Simulation summary

Compound & Space group & Theory & Result \\
\hline
PtPd$_6$Ni & P4/mmm, no. 123 & r²SCAN & interband part of Im ε(ω) at a photon energy of 3 eV 9.9; interband part of Im ε(ω) at a photon energy of 5 eV 4.8 \\
Pt$_2$PdY & P4/mmm, no. 123 & r²SCAN & interband part of Im ε(ω) at a photon energy of 3 eV 22; interband part of Im ε(ω) at a photon energy of 5 eV 9.8 \\
MnPtCuGa & F-43m & r²SCAN & interband part of Im ε(ω) at a photon energy of 0.5 eV 30; interband part of Im ε(ω) at a photon energy of 0.75 eV 14; interband part of Im ε(ω) at a photon energy of 1 eV 8.1; interband part of Im ε(ω) at a photon energy of 1.25 eV 8.2; interband part of Im ε(ω) at a photon energy of 1.5 eV 9.2; interband part of Im ε(ω) at a photon energy of 2 eV 10 \\
Al$_2$CaGe$_2$ & P$\bar{3}$m1, no. 164 & r²SCAN & interband part of Im ε(ω) at a photon energy of 3 eV 31; interband part of Im ε(ω) at a photon energy of 5 eV 12 \\
ZnCuPt$_2$Sc$_4$ & R$\bar{3}$m, no. 166 & r²SCAN & interband part of Im ε(ω) at a photon energy of 0.5 eV 69; interband part of Im ε(ω) at a photon energy of 0.75 eV 55; interband part of Im ε(ω) at a photon energy of 1 eV 23; interband part of Im ε(ω) at a photon energy of 1.25 eV 12; interband part of Im ε(ω) at a photon energy of 1.5 eV 7.6; interband part of Im ε(ω) at a photon energy of 2 eV 5.4 \\
Ti5Nb2Mo4 & P-1 & r²SCAN & interband part of Im ε(ω) at a photon energy of 3 eV 17; interband part of Im ε(ω) at a photon energy of 5 eV 13 \\
LaYPd4Si4 & P4/mmm & r²SCAN & interband part of Im ε(ω) at a photon energy of 0.5 eV 42; interband part of Im ε(ω) at a photon energy of 0.75 eV 39; interband part of Im ε(ω) at a photon energy of 1 eV 28; interband part of Im ε(ω) at a photon energy of 1.25 eV 19; interband part of Im ε(ω) at a photon energy of 1.5 eV 13; interband part of Im ε(ω) at a photon energy of 2 eV 8.9 \\
BNi$_4$Tm & P6/mmm, hexagonal & r²SCAN & interband part of Im ε(ω) at a photon energy of 0.5 eV 81; interband part of Im ε(ω) at a photon energy of 0.75 eV 64; interband part of Im ε(ω) at a photon energy of 1 eV 46; interband part of Im ε(ω) at a photon energy of 1.25 eV 31; interband part of Im ε(ω) at a photon energy of 1.5 eV 27; interband part of Im ε(ω) at a photon energy of 2 eV 25 \\
SnZn$_3$Rh$_4$ & P4/mmm, no. 123 & r²SCAN & interband part of Im ε(ω) at a photon energy of 3 eV 11; interband part of Im ε(ω) at a photon energy of 5 eV 4.1 \\
Fe$_2$WV$_3$ & P4/mmm, no. 123 & r²SCAN & interband part of Im ε(ω) at a photon energy of 0.5 eV 55; interband part of Im ε(ω) at a photon energy of 0.75 eV 43; interband part of Im ε(ω) at a photon energy of 1 eV 36; interband part of Im ε(ω) at a photon energy of 1.25 eV 30; interband part of Im ε(ω) at a photon energy of 1.5 eV 29; interband part of Im ε(ω) at a photon energy of 2 eV 26 \\
Sr2CaAg2 & P4/mbm & r²SCAN & interband part of Im ε(ω) at a photon energy of 3 eV 3.1; interband part of Im ε(ω) at a photon energy of 5 eV 2.1 \\
ScZn2Si & P4/mmm & r²SCAN & interband part of Im ε(ω) at a photon energy of 0.5 eV 18; interband part of Im ε(ω) at a photon energy of 0.75 eV 18; interband part of Im ε(ω) at a photon energy of 1 eV 18; interband part of Im ε(ω) at a photon energy of 1.25 eV 18; interband part of Im ε(ω) at a photon energy of 1.5 eV 22; interband part of Im ε(ω) at a photon energy of 2 eV 32 \\
Mg8Ni2Rh & C2/m & r²SCAN & interband part of Im ε(ω) at a photon energy of 3 eV 12; interband part of Im ε(ω) at a photon energy of 5 eV 3.7 \\
Nb$_8$TaTi$_2$ & C2/m, no. 12 & r²SCAN & interband part of Im ε(ω) at a photon energy of 0.5 eV 176; interband part of Im ε(ω) at a photon energy of 0.75 eV 66; interband part of Im ε(ω) at a photon energy of 1 eV 34; interband part of Im ε(ω) at a photon energy of 1.25 eV 24; interband part of Im ε(ω) at a photon energy of 1.5 eV 19; interband part of Im ε(ω) at a photon energy of 2 eV 14 \\
In$_7$Au$_2$Ba$_3$ & R$\bar{3}$m, no. 166 & r²SCAN & interband part of Im ε(ω) at a photon energy of 0.5 eV 72; interband part of Im ε(ω) at a photon energy of 0.75 eV 48; interband part of Im ε(ω) at a photon energy of 1 eV 40; interband part of Im ε(ω) at a photon energy of 1.25 eV 35; interband part of Im ε(ω) at a photon energy of 1.5 eV 26; interband part of Im ε(ω) at a photon energy of 2 eV 18 \\
Al$_{10}$Ir$_2$Y & Cmcm, no. 63 & r²SCAN & interband part of Im ε(ω) at a photon energy of 3 eV 20; interband part of Im ε(ω) at a photon energy of 5 eV 9.7 \\
Ag$_4$Pt$_3$ & C2/m, no. 12 & r²SCAN & interband part of Im ε(ω) at a photon energy of 3 eV 11; interband part of Im ε(ω) at a photon energy of 5 eV 4.8 \\
PdRhMg$_2$ & P4/mmm, no. 123 & r²SCAN & interband part of Im ε(ω) at a photon energy of 3 eV 8.6; interband part of Im ε(ω) at a photon energy of 5 eV 4.9 \\
SnAgSr & Imm2, no. 44 & r²SCAN & interband part of Im ε(ω) at a photon energy of 3 eV 12; interband part of Im ε(ω) at a photon energy of 5 eV 4.2 \\
Sc$_3$Se$_4$ & Cmmm, no. 65 & r²SCAN & interband part of Im ε(ω) at a photon energy of 0.5 eV 0.47; interband part of Im ε(ω) at a photon energy of 0.75 eV 0.21; interband part of Im ε(ω) at a photon energy of 1 eV 0.29; interband part of Im ε(ω) at a photon energy of 1.25 eV 1.0; interband part of Im ε(ω) at a photon energy of 1.5 eV 1.2; interband part of Im ε(ω) at a photon energy of 2 eV 0.52 \\
molybdenum & Pm$\bar{3}$n, no. 223 & r²SCAN & interband part of Im ε(ω) at a photon energy of 3 eV 21; interband part of Im ε(ω) at a photon energy of 5 eV 18 \\
ZrAgIn & P63/mmc & r²SCAN & interband part of Im ε(ω) at a photon energy of 3 eV 11; interband part of Im ε(ω) at a photon energy of 5 eV 13 \\
Sn$_3$ZnPd$_4$Ca$_2$ & P$\bar{4}$m2, no. 115 & r²SCAN & interband part of Im ε(ω) at a photon energy of 0.5 eV 73; interband part of Im ε(ω) at a photon energy of 0.75 eV 46; interband part of Im ε(ω) at a photon energy of 1 eV 29; interband part of Im ε(ω) at a photon energy of 1.25 eV 20; interband part of Im ε(ω) at a photon energy of 1.5 eV 15; interband part of Im ε(ω) at a photon energy of 2 eV 7.8 \\
TlZr$_3$S & Cmcm, no. 63 & r²SCAN & interband part of Im ε(ω) at a photon energy of 3 eV 14; interband part of Im ε(ω) at a photon energy of 5 eV 7.9 \\
Cu$_3$RhSr$_2$Sb$_4$ & P$\bar{4}$m2, no. 115 & r²SCAN & interband part of Im ε(ω) at a photon energy of 0.5 eV 98; interband part of Im ε(ω) at a photon energy of 0.75 eV 51; interband part of Im ε(ω) at a photon energy of 1 eV 27; interband part of Im ε(ω) at a photon energy of 1.25 eV 14; interband part of Im ε(ω) at a photon energy of 1.5 eV 9.0; interband part of Im ε(ω) at a photon energy of 2 eV 7.2 \\
ZrHf$_2$O & Pnna, no. 52 & r²SCAN & interband part of Im ε(ω) at a photon energy of 0.5 eV 28; interband part of Im ε(ω) at a photon energy of 0.75 eV 22; interband part of Im ε(ω) at a photon energy of 1 eV 26; interband part of Im ε(ω) at a photon energy of 1.25 eV 24; interband part of Im ε(ω) at a photon energy of 1.5 eV 25; interband part of Im ε(ω) at a photon energy of 2 eV 19 \\
ZrNi$_4$Cu$_3$O$_{12}$ & Im$\bar{3}$, no. 204 & r2SCAN+U & interband part of Im ε(ω) at a photon energy of 3 eV 4.7; interband part of Im ε(ω) at a photon energy of 5 eV 4.0 \\
pyrite iridium ditelluride & - & r²SCAN & interband part of Im ε(ω) at a photon energy of 3 eV 18; interband part of Im ε(ω) at a photon energy of 5 eV 6.9 \\
ZrSrSb$_2$ & R3m, no. 160 & r2SCAN+rVV10 & interband part of Im ε(ω) at a photon energy of 3 eV 9.7; interband part of Im ε(ω) at a photon energy of 5 eV 8.2 \\
L10 PdZn & P4/mmm & r²SCAN & interband part of Im ε(ω) at a photon energy of 0.5 eV 13; interband part of Im ε(ω) at a photon energy of 0.75 eV 11; interband part of Im ε(ω) at a photon energy of 1 eV 13; interband part of Im ε(ω) at a photon energy of 1.25 eV 12; interband part of Im ε(ω) at a photon energy of 1.5 eV 10; interband part of Im ε(ω) at a photon energy of 2 eV 9.4 \\
Pt$_2$CoTe$_6$ & P$\bar{3}$1m, no. 162 & r2SCAN+rVV10 & interband part of Im ε(ω) at a photon energy of 0.5 eV 15; interband part of Im ε(ω) at a photon energy of 0.75 eV 34; interband part of Im ε(ω) at a photon energy of 1 eV 30; interband part of Im ε(ω) at a photon energy of 1.25 eV 31; interband part of Im ε(ω) at a photon energy of 1.5 eV 32; interband part of Im ε(ω) at a photon energy of 2 eV 24 \\
AlHfIr$_2$ & I4/mmm, no. 139 & r²SCAN & interband part of Im ε(ω) at a photon energy of 3 eV 18; interband part of Im ε(ω) at a photon energy of 5 eV 13 \\